DFT results

Compound & Method & Remark & Result \\
\hline
interstitial vanadium inside the layer in free-standing monolayer 2H-MoS2 & rev-vdW-DF2 & - & equilibrium charge state at midgap 0.00 e \\
adatom of Se on free-standing monolayer WSe2 (2H) under 2% biaxial compression & dielectric-dependent range-separated hybrid r2SCAN & - & equilibrium charge state at midgap 0.00 e; largest stable q (signed) 0.00 e; stable charge state, min. -1 e \\
vacancy of N in free-standing monolayer ZrNCl (β) & rev-vdW-DF2 & a further charge may be stable & equilibrium charge state at midgap 1 e \\
a vacancy of S in free-standing monolayer GaS & dielectric-dependent range-separated hybrid r2SCAN & - & equilibrium charge state at midgap 0.00 e; largest stable q (signed) 2 e; stable charge state, min. -2 e \\
vacant Se site in a free-standing single puckered layer of SnSe & HSE06 & - & equilibrium charge state at midgap 0.00 e; largest stable q (signed) 2 e; stable charge state, min. -2 e \\
single Au adatom on a freestanding 1T-SnSe2 monolayer & HSE06 & - & equilibrium charge state at midgap 1 e; largest stable q (signed) 1 e; stable charge state, min. 0.00 e \\
substitutional Ge on the Se site in freestanding 1T-PtSe2 monolayer & rev-vdW-DF2 & - & equilibrium charge state at midgap 0.00 e \\
Os-for-Mo substitution in a freestanding 2H-phase MoSe2 monolayer & dielectric-dependent range-separated hybrid r2SCAN & - & equilibrium charge state at midgap 0.00 e; largest stable q (signed) 2 e; stable charge state, min. -1 e \\
OH on P's site in free-standing monolayer phosphorene & r2SCAN+rVV10 & - & equilibrium charge state at midgap 0.00 e \\
Se monovacancy in a free-standing InSe monolayer & HSE06 & a charge is only barely stable & equilibrium charge state at midgap 0.00 e; largest stable q (signed) 2 e; stable charge state, min. -1 e \\
Si interstitial inside the layer of free-standing monolayer 2H-WS2 & HSE06 & a charge is only barely stable & equilibrium charge state at midgap 0.00 e; largest stable q (signed) 1 e; stable charge state, min. -1 e \\
Ni adatom on a freestanding h-BN monolayer & HSE06 & - & equilibrium charge state at midgap 0.00 e; largest stable q (signed) 1 e; stable charge state, min. -1 e \\